First-principles data

Task: estimate the r2SCAN+U result for MnSbO4 (space group Cmmm).
Answer: energy of formation -1.8 eV per atom

Task: estimate the DFT-r2SCAN result for Ca4AlSi3 (space group Imm2).
Answer: energy of formation -0.5 eV per atom